Simulation summary

An O atom (neighbours In at 2.15 Å (which has 4 O), In at 2.16 Å (6 O), Zn at 2.27 Å (5 O), In at 2.29 Å (5 O); 3.55 Å from the defect) at an O vacancy holding one H (charge 0; as H on metal; the missing O was bonded to 2 In and 1 Ga; nearest metals Ga at 1.7 Å, In at 2.6 Å, Ga at 2.9 Å, Zn at 3.2 Å and Ga at 3.5 Å) in amorphous InGaZnO4 with a low mass density of 5.53 g cm⁻³ was studied in HSE06 on r2SCAN geometries (remark: a learned potential made the glass; it may ionize in a larger cell; this form is never the stable one in HSE06), where its s-orbital spin population in the atom's PAW sphere equals 0.010 electrons and its p-orbital spin population in the atom's PAW sphere equals 0.046 electrons.